First-principles data

Within HSE06 hybrid DFT, orthorhombic ZnGe3AsF (Imma) is found to have a calculated E_g of 0.4 eV.
CrSiO5 (Cmc21) was studied in r2SCAN+rVV10, where its atomic volume equals 14 Å³ per atom.
As measured, SiO2 (amorphous) has a mean surface energy of 0.26 J/m² (296 K, total surface energy (enthalpy), heat of solution). Within r2SCAN+rVV10, the (100) face of stishovite (silicon(IV) oxide) (P42/mnm) is found to have a surface energy σ of 1.6 J m⁻².
monoclinic ZrTaS4 (P2/m) was studied in r2SCAN+rVV10, where its atomic volume equals 21 Å³ per atom.
tetragonal Th3In5Po2 (I4/mmm) was studied in r2SCAN meta-GGA, where its atomic volume equals 29 Å³ per atom.
rhombohedral Sr3CaTiO6 (R-3c) (ion: H, by: interstitial, directions: 1) was studied in r2SCAN (on a learned potential's structures, which DFT didn't relax again where its forces were small, with any size correction from that potential's own relaxations), where its H interstitial migration barrier equals 0.40 eV.
Measurements on WP2 (Cmc21) find a density of 9.17 g/cm³ (MoP2 type). Within r2SCAN+rVV10, orthorhombic tungsten diphosphide is found to have a crystal density of 9.26 g/cc, an energy relative to the most stable decomposition products of -51 meV per atom, an atomization energy per atom of 5.59 eV atom⁻¹ and an electronic DOS g(E_F) of 0.18 per eV per atom.
Within HSE06 hybrid DFT, Zn2GaSe3Br (P1) is found to have a calculated E_g of 2.8 eV.
Si: the Si(001) surface with 1 As, 1 Si and 2 H added, structure bbfa18 was studied in PBEsol, where its energy relative to the starting structure equals 0.20 eV.
Within RPBE, the tetragonal LaRuSi(001) surface (P4/nmm) is found to have an E_ads(N) from RPBE of -0.96 eV, an E_ads(O) from RPBE of -1.60 eV and a nitrogen adsorption energy minus oxygen adsorption energy calculated with the RPBE functional of 0.64 eV.
NaYTiO4 (Pbcm) was studied in r2SCAN meta-GGA, where its crystal density equals 4.27 g/cc, its energy relative to the most stable decomposition products equals 21 meV per atom and its atomization energy per atom equals 6.29 eV atom⁻¹.
Within r2SCAN meta-GGA, tetragonal HfPS (P4/nmm) is found to have a magnetization M of 0.0 μB/atom.
Within DFT (PBE), the trigonal NbNi2Pt6(0001) surface (P-31m) (NM calculation) is found to have a surface energy σ of 1.0 J m⁻².
antimony in silver at +1.5 GPa and 275 °C was studied in PBEsol barriers and modes in the five-frequency model (remark: positive pressure is hydrostatic tension), where its log₁₀ D_solute (cm²/s) equals -15.16.
monoclinic MoIrPd (P2/m) was studied in r2SCAN meta-GGA, where its calculated E_g equals 0.0 eV.
Within r2SCAN meta-GGA, monoclinic K2Zn3O4 (C2/c) is found to have a formation enthalpy of -1.6 eV atom⁻¹.